Within PBEsol+DMFT, Fe6GeZn (P4/mmm) (+1.6% (001) biaxial strain) is found to have a maximum PM-phase persistent d-shell moment of 1.996 μB and a maximum instantaneous local moment of a d shell of 2.419 μB.
A15 Cr3Pt was studied in PBEsol+DMFT, where its maximum PM-phase persistent d-shell moment equals 0.615 μB, its maximum instantaneous local moment of a d shell equals 2.142 μB and its quasiparticle mass enhancement 1/Z equals 1.632.
CuPt2Rh (Pmmm) was studied in PBEsol+DMFT, where its maximum PM-phase persistent d-shell moment equals 0.230 μB, its maximum instantaneous local moment of a d shell equals 1.257 μB and its quasiparticle mass enhancement 1/Z equals 1.133.
TiRuCoGa (F-43m) was studied in PBEsol+DMFT, where its maximum PM-phase persistent d-shell moment equals 0.064 μB, its maximum instantaneous local moment of a d shell equals 1.538 μB and its quasiparticle mass enhancement 1/Z equals 1.303.
Within PBEsol+DMFT, MoSi6Zr (P4/mmm) (at the lattice parameters of ZrMoAl6) is found to have a maximum PM-phase persistent d-shell moment of 0.324 μB, a maximum instantaneous local moment of a d shell of 1.761 μB and a quasiparticle mass enhancement 1/Z of 1.123.
Within PBEsol+DMFT, PtSe4Ti (P-3m1) is found to have a maximum PM-phase persistent d-shell moment of 0.083 μB, a maximum instantaneous local moment of a d shell of 1.466 μB and a quasiparticle mass enhancement 1/Z of 1.093.
NiB (nickel monoboride) (P6_3/mmc) was studied in PBEsol+DMFT, where its maximum PM-phase persistent d-shell moment equals 0.064 μB, its maximum instantaneous local moment of a d shell equals 1.043 μB and its quasiparticle mass enhancement 1/Z equals 1.238.
Within PBEsol+DMFT, CNNbZr (P4/mmm) is found to have a maximum PM-phase persistent d-shell moment of 0.091 μB, a maximum instantaneous local moment of a d shell of 1.644 μB and a quasiparticle mass enhancement 1/Z of 1.058.